HSEsol gives In₄HgP₄Te (space group R3m) a calculated band gap E_g of 0.23 eV.
AM05 predicts that La3Li2Sn2 (space group Immm) (+2.4% biaxial strain in the (001) plane) has a calculated band gap E_g of 0.00 eV.
HSE predicts that the cesium manganese fluoride Cs₂MnF₅ (space group P4/mmm) (ε_biax = +1.5% in the (001) plane, all other strains zero) (remark: not the ground state) has a calculated band gap E_g of 3.19 eV.
GGA-PBEsol predicts that Sr₄PBiO (space group I4mm) has a calculated band gap E_g of 1.01 eV.